Formula & System & Functional & Remark & Effective charge-screening length l$_{eff}$ [Å] \\
\hline
shorted FeCAP made of (001)-oriented Pca21 Hf$_{0.5}$Zr$_{0.5}$O$_2$ and (111)-oriented, titanium-terminated TiN electrodes & 8 cation planes thick, ordered alloy, rock-salt TiN strained to fit the film, abrupt single-domain model, polarization counted from cubic fluorite, with 1/6 O removed for each outermost cation at its top interface, at the top electrode & r²SCAN+rVV10 & this method missed its lab check; a band edge is near the Fermi level in r2SCAN+rVV10, so carriers may spill into the film; includes any change in the interface's bonding & 0.055 \\